ε-Cu3Sn [Pmmn], (001) top surface, current along [100], single crystal with fully diffuse surfaces, with the a axis shorter than b | r²SCAN + a Boltzmann size-effect model (remark: not checked against measurements; its bulk resistivity comes from a calculation that missed its lab check) | ρ(295 K) of a square wire, w = h = 5 nm 22.9 uOhm cm | ρ(295 K) of a square wire, w = h = 10 nm 14.1 uOhm cm | ρ(295 K) of a square wire, w = h = 20 nm 9.59 uOhm cm
tetragonal LuNi<sub>2</sub>Si<sub>2</sub> [I4/mmm, no. 139], averaged over orientations, single crystal with fully diffuse surfaces | RPBE + a Boltzmann size-effect model (remark: not checked against measurements; its bulk resistivity comes from a calculation that missed its lab check) | ρ(295 K) of a square wire, w = h = 5 nm 39.6 uOhm cm | ρ(295 K) of a square wire, w = h = 10 nm 28.8 uOhm cm | ρ(295 K) of a square wire, w = h = 20 nm 23.3 uOhm cm | ρ(295 K) of a square wire, w = h = 50 nm 20.1 uOhm cm